Calculated properties

Zr4InSiC2 [P-6m2, No. 187], (11-20) facet, 8.3 Å thin film | r2SCAN+D3(BJ) | surface energy γ 2.26 J/m^2
perovskite NaOsO3, (100) facet, 10.7 Å thin film | HSE | DOS near E_F (about ±0.4 eV) 0.229 states/eV per atom
Cu2AlBS4 [I-4, No. 82], (100) facet, 5.1 Å thin film | r2SCAN+rVV10 (remark: doubtful: the cells may differ in a second way, such as a distortion that only some of them made, so their differences needn't come from the stated change) | calculated E_g 1.26 eV
HfTiNi2 [P21/m] | GGA-PBEsol | average volume per atom 14.5 Å3/atom
Cs2S [Pnma, No. 62] | HSE | calculated widest DOS gap near the Fermi level E_F 3.118 eV | calculated E_gap (HOMO-LUMO) 3.118 eV
TaW2Mo [Imm2, No. 44], point defect W_Mo^{0}, supercell size: 36 atoms, reference: pure elements | BEEF-vdW (remark: doubtful: it includes the strain energy of another functional's geometry) | formation energy E_f 0.05 eV
Zn3CdGa2N2O4 [P1] | rMS-RPBEl | calculated E_g 0.92 eV
SnPtO4, nanosheet | r²SCAN | valence band maximum below the vacuum level 7.69 eV
Cd4ZnS4Te [R3m, No. 160], (11-20) facet, 8.3 Å thin film | HSE | valence band maximum below the vacuum level 6.09 eV
LaYNi4Ga2 [P-6m2, No. 187], point defect La_Ni^{0} (next to 3 Ga, 1 La, 3 Ni and 3 Y), supercell of 32 atoms | TM | DOS near E_F (about ±0.4 eV) 0.702 states/eV per atom
Si2CN4 [Aea2], Ni substituting for C, 25% Ni | HSE | calculated widest DOS gap near the Fermi level E_F 2.884 eV | calculated E_gap (HOMO-LUMO) 2.449 eV
La3TiAl2O9 [Cmmm, No. 65], point defect Va_O^{0} (site 2 of 4), supercell of 30 atoms | r²SCAN | mean outward relaxation of the nearest neighbours around the defect -0.067 Å | greatest distance moved by any host atom 0.202 Å
LaPt6Ge3Si [P-6m2, No. 187], point defect Al_Pt (11-fold site), 1 in every 18 substituted | r²SCAN | DOS near E_F (about ±0.4 eV) 0.375 states/eV per atom
CaIr2GaSi [P4/nmm] | HSE | DOS near E_F (about ±0.2 eV) 0.242 states/eV per atom
Rb2NiH4 [I4/mmm, No. 139], (100) facet, 14.6 Å thin film | r²SCAN | conduction band minimum below the vacuum level 1.85 eV
1T-PtSe2, point defect Pb_Pt, 1 in every 9 substituted | LDA (remark: doubtful: it includes the strain energy of another functional's geometry) | energy of substitution 1.57 eV